When the reaction O-H* + Hf(MeCp)2Me2 → O-Hf(MeCp)2Me* + CH4 (Hf(MeCp)2Me2 = dimethylbis(methylcyclopentadienyl)hafnium) at a full inhibitor layer of butanethiol (bound by BuSH + OH* → C4H9S* + H2O; 3.3 per nm²), less one molecule per cell, on amorphous HfO2 with 6.7 OH per nm² (1.19 nm² cell, gas at 10 Pa) is calculated with transition-state theory on HSE06-D3(BJ)//r²SCAN+rVV10 (remark: not checked against measurements; one patch of a glass that a learned potential made; with estimated vibrations), the log10 of the net rate per site in s⁻¹, ignoring competing reactions (150 °C) is 3.1, the log10 of the net rate per site in s⁻¹, ignoring competing reactions (250 °C) is 2.0 and the log10 of the net rate per site in s⁻¹, ignoring competing reactions (350 °C) is 1.3.
When a free-standing 0.93 nm diameter [111] nanowire of platinum (Pt) (space group Fm-3m) (31 atoms per repeat, 300 K, current along the wire) is calculated with r²SCAN on rescaled PBEsol geometries (remark: not checked against measurements), the ballistic conductance is 9.13 G₀, the ballistic conductance per cross-sectional area is 1.02 ×10¹⁵ S/m², the ratio to the bulk's ballistic conductance per area is 0.507 and the ratio to the bulk's conductivity (at the same constant relaxation time) is 0.185.
We ran HSE06 on r²SCAN geometries on the Si vacancy at the perfect screw dislocation in silicon (Si) (space group Fd-3m) (Burgers vector 1/2⟨110⟩, line along ⟨110⟩, core structure: glide set, reconstructed with a double period, one defect per 15.4 Å of line) (remark: the same calculation in r2SCAN missed its lab check; the clean core has a lower form) and found that its binding energy to the dislocation (positive if they attract, Fermi level 0.22 eV above the valence band) is 2.60 eV and its binding energy to the dislocation (positive if they attract, Fermi level 0.95 eV above the valence band) is 2.43 eV.
When H at the coincidence interface of Mo(110) with β-Si3N4(0001) (one solute atom per 1.05 nm², matched at 15:2 surface cells, rotated by 19.5°, Si3N4 strained by 3.6% and 1.5%) is calculated with DFT (r2SCAN) (remark: not checked against measurements; an idealized interface, with no sites tried inside the Si3N4), the segregation energy from an interstitial site in bulk Mo (negative if bound) (most stable site) is -1.09 eV.
When CH3 adlayer on the Si-terminated NiSi2 (111) facet (1.15 nm² cell) is calculated with RPBE//rev-vdW-DF2 (remark: not checked against measurements; the surface itself rearranges), the mean adsorption energy per adsorbate (negative if bound) (8.7 per nm²) is -1.78 eV and the mean adsorption energy per adsorbate (negative if bound) (9.5 per nm²) is -1.56 eV.
We ran LAK on r²SCAN geometries on an In atom (bonded to 5 O; 3.89 Å from the defect) at interstitial H (charge +1; as a hydroxyl; nearest metals In at 2.6 Å, In at 2.7 Å, Zn at 2.9 Å, In at 2.9 Å and In at 3.1 Å) in amorphous In-Ga-Zn oxide (In:Ga:Zn = 3:1:1) (remark: such values missed their lab check, which had only other elements; a learned potential made the glass) and found that its quadrupole coupling C_Q of ¹¹⁵In is -198 MHz.
When gaseous GaEt2Cl (name: chlorodiethylgallium) is calculated with binary-encounter-Bethe (BEB) theory on Hartree-Fock orbitals with an ωB97M-V threshold (remark: not checked against measurements), the total electron-impact ionization cross section at 10 eV is 0.0767 Å², the total electron-impact ionization cross section at 12 eV is 0.415 Å², the total electron-impact ionization cross section at 15 eV is 2.09 Å², the total electron-impact ionization cross section at 20 eV is 6.04 Å², the total electron-impact ionization cross section at 30 eV is 11.6 Å² and the total electron-impact ionization cross section at 50 eV is 16.2 Å².
We ran r²SCAN+rVV10//rev-vdW-DF2 on CH3CH2I* on Rh(111) (remark: the same calculation in rev-vdW-DF2 missed its lab check on binding energies; the slab's lower magnetic state isn't used) and found that its harmonic free energy of adsorption at 10 Pa (200 °C) is -0.35 eV, its harmonic free energy of adsorption at 10 Pa (300 °C) is -0.11 eV and its harmonic free energy of adsorption at 10 Pa (400 °C) is 0.13 eV.